First-principles data

formula, space group, method, result
SrIn2Bi, P4/mmm, r2SCAN+rVV10, unscreened free-electron (Drude) plasma energy 5.95 eV; minimum unscreened ħω_p over polarizations 5.79 eV; energy of the lowest plasmon mode 11.35 eV; Q_LSP (−ε′/ε″) at 633 nm 1.0; αs (opaque sample) 24 %; visible light transmittance of a 10 nm film 25 %
CoTa, P63/mmc, r2SCAN, unscreened free-electron (Drude) plasma energy 2.90 eV; minimum unscreened ħω_p over polarizations 2.54 eV; energy of the lowest plasmon mode 21.27 eV; αs (opaque sample) 39 %; visible light transmittance of a 10 nm film 17 %; width of the hyperbolic region 0.00 eV
LaAsTe, P4/nmm, r2SCAN+rVV10, unscreened free-electron (Drude) plasma energy 4.68 eV; minimum unscreened ħω_p over polarizations 2.25 eV; energy of the lowest plasmon mode 2.14 eV; optical transparency window width ΔE above the plasmon 0.00 eV; αs (opaque sample) 51 %; visible light transmittance of a 10 nm film 66 %
Pd2ZrHf3, P4mm, r2SCAN, unscreened free-electron (Drude) plasma energy 4.45 eV; minimum unscreened ħω_p over polarizations 3.91 eV; energy of the lowest plasmon mode 12.79 eV; Q_LSP (−ε′/ε″) at 633 nm 0.08; αs (opaque sample) 41 %; visible light transmittance of a 10 nm film 19 %
Ga2PtTi, P4/mmm, r2SCAN, unscreened free-electron (Drude) plasma energy 5.11 eV; minimum unscreened ħω_p over polarizations 4.67 eV; energy of the lowest plasmon mode 16.40 eV; αs (opaque sample) 43 %; visible light transmittance of a 10 nm film 25 %; width of the hyperbolic region 0.00 eV
AgPd6Rh, P4/mmm, r2SCAN, unscreened free-electron (Drude) plasma energy 5.07 eV; minimum unscreened ħω_p over polarizations 4.36 eV; energy of the lowest plasmon mode 7.63 eV; Q_LSP (−ε′/ε″) at 633 nm 0.78; αs (opaque sample) 27 %; visible light transmittance of a 10 nm film 21 %
LaZn4Ga2, Cmmm, r2SCAN, unscreened free-electron (Drude) plasma energy 5.64 eV; minimum unscreened ħω_p over polarizations 5.42 eV; energy of the lowest plasmon mode 12.99 eV; Q_LSP (−ε′/ε″) at 633 nm 0.01; αs (opaque sample) 36 %; visible light transmittance of a 10 nm film 15 %
Sn3Rh4Sr2Ge, P-4m2, r2SCAN, unscreened free-electron (Drude) plasma energy 3.71 eV; minimum unscreened ħω_p over polarizations 2.21 eV; energy of the lowest plasmon mode 12.21 eV; Q_LSP (−ε′/ε″) at 633 nm 0.48; αs (opaque sample) 37 %; visible light transmittance of a 10 nm film 37 %